Computed values

Task: estimate the r2SCAN+rVV10 result for hexafluoroacetylacetone (enol) adsorbed on fluorinated bixbyite Y2O3(111), with 3.1 bridging F per nm² (coverage 0.52 per nm², intact) (remark: at best metastable, as a reacted form is lower in r2SCAN+rVV10).
Answer: surface deformation energy 1.39 eV, deformation energy of the adsorbate 2.26 eV, interaction energy of the strained adsorbate and surface in the distortion/interaction analysis -6.29 eV and non-local dispersion part of the adsorption energy -0.64 eV

Task: estimate the r2SCAN+rVV10 result for atomic N adsorbed on InP(100)-(2×2), ending in P dimers with one H each (coverage 0.72 per nm²) (remark: at best metastable, as a reacted form is lower in r2SCAN+rVV10).
Answer: surface deformation energy 1.47 eV, interaction energy of the strained adsorbate and surface in the distortion/interaction analysis -5.44 eV, non-local dispersion part of the adsorption energy -0.07 eV, ΔZPVE upon adsorption 0.10 eV and harmonic wavenumber of the highest-frequency adsorbate mode 938 cm-1

Q: What does r2SCAN+rVV10 give for CH4 on (111)-oriented diamond with a single hydrogen atom bonded to every surface carbon (coverage 1.14 per nm², intact)?
A: The surface deformation energy is 0.00 eV, the deformation energy of the adsorbate is 0.00 eV, the interaction energy of the strained adsorbate and surface in the distortion/interaction analysis is -0.12 eV, the non-local dispersion part of the adsorption energy is -0.09 eV, the ΔZPVE upon adsorption is 0.02 eV and the harmonic wavenumber of the highest-frequency adsorbate mode is 3145 cm-1.

Task: estimate the r2SCAN+rVV10 result for W(NtBu)2(NMe2)2 adsorbed on hydroxylated bixbyite In2O3(111), with 3.4 bridging OH per nm² (coverage 0.56 per nm², intact) (remark: a bond of the surface opens).
Answer: surface deformation energy 1.65 eV, deformation energy of the adsorbate 1.77 eV, interaction energy of the strained adsorbate and surface in the distortion/interaction analysis -5.35 eV and non-local dispersion part of the adsorption energy -1.18 eV

Q: What does r2SCAN+rVV10 give for Si2H6 on GaN(0001), top Ga atoms three-quarters OH-terminated and one-quarter H2O-terminated (coverage 0.95 per nm², intact) (remark: the slab has an unscreened polarization field; the surface is metastable, as it has a lower form)?
A: The surface deformation energy is 0.02 eV, the deformation energy of the adsorbate is 0.05 eV, the interaction energy of the strained adsorbate and surface in the distortion/interaction analysis is -0.39 eV and the non-local dispersion part of the adsorption energy is -0.22 eV.

Task: estimate the r2SCAN+rVV10 result for Hf(MeCp)2Me(OMe) adsorbed on bare Ru(0001) (coverage 0.63 per nm², intact) (remark: partly dissociated, with a bond stretched by over 18%; at best metastable, as a reacted form is lower in r2SCAN+rVV10).
Answer: surface deformation energy 0.41 eV, deformation energy of the adsorbate 4.37 eV, interaction energy of the strained adsorbate and surface in the distortion/interaction analysis -7.12 eV and non-local dispersion part of the adsorption energy -1.53 eV

Task: estimate the r2SCAN+rVV10 result for SiHCl3/monolayer WS2, freestanding (coverage 0.72 per nm², intact).
Answer: surface deformation energy 0.00 eV, deformation energy of the adsorbate 0.00 eV, interaction energy of the strained adsorbate and surface in the distortion/interaction analysis -0.36 eV, non-local dispersion part of the adsorption energy -0.29 eV, ΔZPVE upon adsorption 0.01 eV and harmonic wavenumber of the highest-frequency adsorbate mode 2302 cm-1

Q: What does r2SCAN+rVV10 give for N2O adsorbed at the bare TiN(111) surface terminated by Ti atoms (coverage 1.08 per nm², intact) (remark: the slab's magnetism is unchecked; the slab's magnetism is probably much exaggerated; at best metastable, as a reacted form is lower in r2SCAN+rVV10)?
A: The surface deformation energy is 0.66 eV, the deformation energy of the adsorbate is 3.78 eV, the interaction energy of the strained adsorbate and surface in the distortion/interaction analysis is -8.51 eV, the non-local dispersion part of the adsorption energy is -0.24 eV, the ΔZPVE upon adsorption is -0.03 eV and the harmonic wavenumber of the highest-frequency adsorbate mode is 1062 cm-1.

Q: What does r2SCAN+rVV10 give for SiF4 adsorbed on a freestanding MoS2 monolayer with one S vacancy per 16 top-layer S sites (coverage 0.72 per nm², intact)?
A: The surface deformation energy is 0.00 eV, the deformation energy of the adsorbate is 0.00 eV, the interaction energy of the strained adsorbate and surface in the distortion/interaction analysis is -0.27 eV, the non-local dispersion part of the adsorption energy is -0.19 eV, the ΔZPVE upon adsorption is 0.01 eV and the harmonic wavenumber of the highest-frequency adsorbate mode is 1021 cm-1.

Task: estimate the r2SCAN+rVV10 result for SiH3(NiPr2) adsorbed on bare rutile TiO2(110) (coverage 0.87 per nm², intact) (remark: at best metastable, as a reacted form is lower in r2SCAN+rVV10).
Answer: surface deformation energy 0.09 eV, deformation energy of the adsorbate 0.09 eV, interaction energy of the strained adsorbate and surface in the distortion/interaction analysis -1.19 eV and non-local dispersion part of the adsorption energy -0.52 eV

Task: estimate the r2SCAN+rVV10 result for the HNMe2 + clean IrO2(110) adsorption system (coverage 0.83 per nm², intact) (remark: the thin slab distorts).
Answer: surface deformation energy 0.14 eV, deformation energy of the adsorbate 0.07 eV, interaction energy of the strained adsorbate and surface in the distortion/interaction analysis -3.36 eV and non-local dispersion part of the adsorption energy -0.41 eV

Q: What does r2SCAN+rVV10 give for MoF6 adsorbed on hydroxylated m-HfO2(001), 7.6 bridging OH nm⁻² (coverage 0.95 per nm², intact) (remark: at best metastable, as a reacted form is lower in r2SCAN+rVV10)?
A: The surface deformation energy is 1.32 eV, the deformation energy of the adsorbate is 2.75 eV, the interaction energy of the strained adsorbate and surface in the distortion/interaction analysis is -5.73 eV and the non-local dispersion part of the adsorption energy is -0.46 eV.

Q: What does r2SCAN+rVV10 give for PH3 adsorbed on α-cristobalite SiO2(101) with 4.9 NH2 per nm² (coverage 0.61 per nm², intact) (remark: the surface is metastable, as it has a lower form)?
A: The surface deformation energy is 0.01 eV, the deformation energy of the adsorbate is 0.00 eV, the interaction energy of the strained adsorbate and surface in the distortion/interaction analysis is -0.31 eV, the non-local dispersion part of the adsorption energy is -0.15 eV, the ΔZPVE upon adsorption is 0.04 eV and the harmonic wavenumber of the highest-frequency adsorbate mode is 2439 cm-1.

Q: What does r2SCAN+rVV10 give for ZrCl4 adsorbed on GaAs(110) with one OH on each top Ga and one H on each top As (coverage 0.74 per nm², intact) (remark: the surface is metastable, as it has a lower form; at best metastable, as a reacted form is lower in r2SCAN+rVV10)?
A: The surface deformation energy is 0.63 eV, the deformation energy of the adsorbate is 1.49 eV, the interaction energy of the strained adsorbate and surface in the distortion/interaction analysis is -3.82 eV, the non-local dispersion part of the adsorption energy is -0.42 eV, the ΔZPVE upon adsorption is 0.02 eV and the harmonic wavenumber of the highest-frequency adsorbate mode is 381 cm-1.

Q: What does r2SCAN+rVV10 give for Hf(NEtMe)4 adsorbed on bare In0.5Ga0.5As(110) (coverage 0.51 per nm², intact) (remark: the alloy is an ordered stand-in)?
A: The surface deformation energy is 0.70 eV, the deformation energy of the adsorbate is 1.76 eV, the interaction energy of the strained adsorbate and surface in the distortion/interaction analysis is -4.29 eV and the non-local dispersion part of the adsorption energy is -1.01 eV.

Q: What does r2SCAN+rVV10 give for aniline adsorbed on fluorinated wurtzite ZnO(0001), with 5.6 bridging F per nm² (coverage 0.92 per nm², intact) (remark: the slab has an unscreened polarization field; a bond of the surface opens)?
A: The surface deformation energy is 1.09 eV, the deformation energy of the adsorbate is 0.08 eV, the interaction energy of the strained adsorbate and surface in the distortion/interaction analysis is -3.31 eV and the non-local dispersion part of the adsorption energy is -0.56 eV.

Task: estimate the r2SCAN+rVV10 result for CH4/Si(111):OH, with each top-layer Si bonded to a single OH (coverage 0.87 per nm², intact) (remark: an idealized termination).
Answer: surface deformation energy 0.01 eV, deformation energy of the adsorbate 0.00 eV, interaction energy of the strained adsorbate and surface in the distortion/interaction analysis -0.14 eV, non-local dispersion part of the adsorption energy -0.07 eV, ΔZPVE upon adsorption 0.03 eV and harmonic wavenumber of the highest-frequency adsorbate mode 3140 cm-1

Task: estimate the r2SCAN+rVV10 result for pyridine adsorbed on bare monoclinic ZrO2(001) (coverage 0.93 per nm², intact) (remark: the surface is metastable, as it has a lower form; a bond of the surface opens).
Answer: surface deformation energy 0.30 eV, deformation energy of the adsorbate 0.03 eV, interaction energy of the strained adsorbate and surface in the distortion/interaction analysis -2.33 eV and non-local dispersion part of the adsorption energy -0.38 eV

Q: What does r2SCAN+rVV10 give for RuCp2 adsorbed on fluorinated MgO(111), with 13.1 bridging F per nm² (coverage 1.09 per nm², intact)?
A: The surface deformation energy is 0.01 eV, the deformation energy of the adsorbate is 0.00 eV, the interaction energy of the strained adsorbate and surface in the distortion/interaction analysis is -0.39 eV and the non-local dispersion part of the adsorption energy is -0.30 eV.

Task: estimate the r2SCAN+rVV10 result for EtOH adsorbed on Ge(110), with one H on each top Ge atom (coverage 0.74 per nm², intact).
Answer: surface deformation energy 0.01 eV, deformation energy of the adsorbate 0.00 eV, interaction energy of the strained adsorbate and surface in the distortion/interaction analysis -0.27 eV and non-local dispersion part of the adsorption energy -0.14 eV